First-principles data

* non-crystalline Ga-Zn oxide of metal composition Ga:Zn = 5:1, Zn atom (bonded to 5 O at 2.01 to 2.17 Å), defect-free quenched configuration #4: r2SCAN with semicore states (remark: such values missed their lab check; a learned potential made the glass) quadrupole coupling C_Q of ⁶⁷Zn 15.2 MHz
* TiSi<sub>2</sub> (Fddd), random substitution of titanium by rhodium, 11.9 defects per 100 lattice sites, i.e. 36% of the Ti sublattice: r2SCAN on PBEsol geometries rough share of the projected density of states at the Fermi level (on Ti) 52 %, rough share of the projected density of states at the Fermi level (on Si) 22 %, rough share of the projected density of states at the Fermi level (on Rh) 26 %
* monoclinic ZrO<sub>2</sub> (P2<sub>1</sub>/c), missing O atom next to an Y substitutional on Zr, charge 0, spin 1/2, on the O site with 3 Zr at a mean 2.09 Å, about C1 symmetry, nucleus: O with 3 Zr at 2.05 to 2.20 Å, 3.77 Å from the atom with the most spin: DD-PBE0 on HSE06 geometries isotropic ¹⁷O hyperfine coupling a -5.33 MHz, axial ¹⁷O hyperfine coupling b (A∥ = a + 2b) -1.41 MHz, quadrupole coupling eQVzz/h of ¹⁷O 1.00 MHz, net spin on the atom (in its Voronoi cell) 0.035 electrons
* amorphous GeSe2, one CH4 molecule, at one cell's bottleneck, centred 2.5 Å from the nearest atom of the undisturbed glass, closest contact H to Se 2.51 Å: r2SCAN on r2SCAN+rVV10 geometries (remark: not checked against measurements; a learned potential made the glass) barrier to permeation (highest point of the easiest path through the glass, relative to the free gas) 1.14 eV, barrier to diffusion (highest point of the easiest path through the glass, relative to the lowest site) 1.18 eV
* Si-Si bond cleavage in Si(SiH<sub>3</sub>)(OH)<sub>2</sub>-SiH<sub>3</sub> (a cluster model of silicon) by F⁻ in aqueous solution, 2 extra explicit H2O, [etchant] = 1 M, associative pathway: LC-ωPBE-D3(BJ)/SMD//B3LYP-D4 (remark: this method missed its lab check; the change with temperature is unreliable) log10 of the Eyring rate per bond in s⁻¹ (80 °C, 1 mol/L of etchant) 4.0
* reaction Al(CH3CH(CH2)CH3)2I* → Al(CH3CH(CH2)CH3)I* + CH3CH(CH2)CH3* on Al/Cu-terminated η2-CuAl(001) (axes b < c < a): harmonic transition-state theory on rev-vdW-DF2 (remark: this method missed its lab check on barriers; no saddle was found on the path) log10 of the forward rate constant in s⁻¹ (200 °C) 12.6, log10 of the forward rate constant in s⁻¹ (300 °C) 12.8, log10 of the forward rate constant in s⁻¹ (400 °C) 12.9, log10 of the backward rate constant in s⁻¹ (300 °C, per site at unit coverages) 10.3, log10 of the reaction probability per collision from the gas (300 °C) 0.0
* reaction WH2Cp2(g) → W(s) + 5/3 CHCCHCHCCH(g) + 8/3 H2(g): optB88-vdW//rev-vdW-DF2 (remark: this method missed its lab check, putting depositions too far uphill) electronic reaction energy 6.58 eV, reaction free energy with each gas at 1 bar (200 °C) 3.32 eV, reaction free energy with each gas at 1 bar (300 °C) 2.75 eV, reaction free energy with each gas at 1 bar (400 °C) 2.17 eV
* ordered Hf<sub>0.5</sub>Zr<sub>0.5</sub>O<sub>2</sub> (Pc), H interstitial next to a Sc substitutional on Hf, 0 charge state, polar o-phase, Hf and Zr ordered on alternate (001) planes: DFT-r2SCAN (remark: such values missed their lab check, which had only other elements) initial-state Zr 3d binding-energy shift from the perfect crystal (one atom 3.1 Å from the defect's centre) 0.05 eV, initial-state Hf 4f binding-energy shift from the perfect crystal (one atom 3.1 Å from the defect's centre) -0.07 eV, initial-state Hf 4f binding-energy shift from the perfect crystal (one atom 3.2 Å from the defect's centre) 0.09 eV
* Si<sub>0.5</sub>Ge<sub>0.5</sub>(100) with OH and H coadsorbed at the Si and Ge sites, respectively, of every dimer, on alternate sides of the row, Cl atom (in Cl5Si2; bonded to Si; one of 5 alike) of the adsorbed product of the step O-H* + Si2Cl6 → O-Si(SiCl3)Cl2* + HCl (SiCl3 = trichlorosilyl), at a coverage of 0.82/nm²: r2SCAN on r2SCAN+rVV10 geometries (remark: one random arrangement of the alloy; the product may have lower forms) Bader charge of Cl (ground state) -0.75 e, Bader charge of Cl (with the core hole, counting its charge) 0.01 e, adsorbate's gain of Bader electrons with the core hole (which overstates the charge transfer) 0.12, range of the initial-state Cl 2p3/2 shifts over the like atoms (highest less lowest) 0.21 eV
* bare, unpassivated (001) surface of the monoclinic polymorph of HfO<sub>2</sub>, C atom (bonded to 2 H, C and Ga, and to Hf of the surface) of intact adsorbed GaEt3, at a coverage of 0.95/nm²: PBEsol ΔSCF on r2SCAN+rVV10 geometries (remark: its lab check passed, but had no case like this; the surface is metastable, as it has a lower form) core-level C 1s binding energy (from the vacuum level of the adsorbate-free surface, calibrated to one measured line) 289.37 eV
* non-crystalline Ga-Zn oxide of metal composition Ga:Zn = 2:1, O atom (neighbours Ga at 1.84 Å (which has 5 O), Ga at 1.86 Å (4 O), Ga at 1.96 Å (3 O); 2.85 Å from the defect) at an O vacancy (charge 0; the missing O was bonded to 3 Ga; nearest metals Ga at 1.5 Å, Ga at 1.9 Å, Ga at 2.2 Å, Ga at 3.1 Å and Zn at 3.4 Å), broadened by 1 eV, energy scale aligned to the experimental peak of ZnO: LAK with a full core hole on r2SCAN geometries (remark: such values missed their lab check; a learned potential made the glass; includes a lasting rearrangement of the glass) onset of the O K-edge absorption (where the cross-section reaches 0.25 Mb) 532.80 eV, centroid of the O K-edge absorption (over 528 to 548 eV) 538.74 eV, peak energy of the O K-edge absorption (1st of 3 peaks) 535.4 eV, peak energy of the O K-edge absorption (2nd of 3 peaks) 538.6 eV, peak energy of the O K-edge absorption (3rd of 3 peaks) 544.3 eV
* wet-etch cleavage of the Hf–O bond of Hf(OH)<sub>3</sub>–OTi(OH)<sub>3</sub> (doped/mixed HfO<sub>2</sub> cluster model) by HF(aq) with H<sub>3</sub>O⁺(aq), via initial addition of the incoming ligand to the metal, 1 M etchant as a preformed complex, 3 added explicit waters: B3LYP-D4/C-PCM (remark: this method missed its lab check; the metal has fewer neighbors than in many solids, so may react far more easily than its film; the metal may hold too few waters; ωB97M-V's barriers on metals are below measured ones; forms with a further bridge, which can be much lower, were left out) Gibbs energy rise at 25 °C (between the two points that set ωB97M-V's barrier) 69.4 kJ/mol
* amorphous In-Ga-Zn oxide (In:Ga:Zn = 1:4:1), O atom (neighbours Ga at 1.82 Å (which has 4 O), Ga at 1.87 Å (5 O), Ga at 2.03 Å (5 O); 2.81 Å from the defect) at an O vacancy (charge 0; the missing O was bonded to 1 In and 2 Ga; nearest metals Ga at 1.8 Å, In at 1.8 Å, Ga at 2.6 Å, Ga at 3.3 Å and Ga at 3.3 Å), 1 eV broadening, energy scale calibrated to ZnO's measured peak: LAK with a full core hole on r2SCAN geometries (remark: such values missed their lab check; a learned potential made the glass) onset of the O K-edge absorption (where the cross-section reaches 0.25 Mb) 532.50 eV, centroid of the O K-edge absorption (over 528 to 548 eV) 538.83 eV, peak energy of the O K-edge absorption (1st of 4 peaks) 535.4 eV, peak energy of the O K-edge absorption (2nd of 4 peaks) 538.2 eV, peak energy of the O K-edge absorption (3rd of 4 peaks) 540.7 eV, peak energy of the O K-edge absorption (4th of 4 peaks) 545.9 eV
* shorted parallel-plate capacitor made of (0001)-oriented WZ Al<sub>0.67</sub>Sc<sub>0.33</sub>N and (111)-oriented, titanium-terminated TiN electrodes, 8 cation planes thick, ordered alloy with zigzag chains of the rarer cation, rock-salt TiN strained to fit the film, abrupt single-domain model, with 1 N removed and 1 O added for each outermost cation at its top interface, polarized away from the top interface: RPBE on r2SCAN+rVV10 geometries (remark: the same calculation in HSE06 missed its lab check; the electrode is strained by up to 5.6%) electron barrier (interface that the polarization points away from) 0.95 eV, electron barrier (interface that the polarization points toward) 1.60 eV, hole barrier (interface that the polarization points away from) 2.11 eV, hole barrier (interface that the polarization points toward) 1.46 eV
* layered h-Al<sub>0.75</sub>Sc<sub>0.25</sub>N (constrained flat) doped with 4.17 cat.% Hf and with C on 4.17% of the anion sites, zero stress, one Al<sub>34</sub>Sc<sub>12</sub>Hf<sub>2</sub>C<sub>2</sub>N<sub>46</sub> special quasirandom structure (SQS): DFT-PBEsol (remark: not checked against measurements) lattice constant a 3.418 Å, lattice constant c 4.299 Å
* beta-Si<sub>3</sub>N<sub>4</sub>, Si-on-N antisite defect next to a Mg substitutional on Si, N site type: 3 × Si at mean 1.74 Å, spin polarization 0 μB at q = -1 and 1 μB at q = -2, metastable minimum used for q = -1: HISS mass-weighted displacement ΔQ between the charge states (-1/-2) 3.34 amu^½ Å, largest displacement of an atom between the charge states (-1/-2) 0.49 Å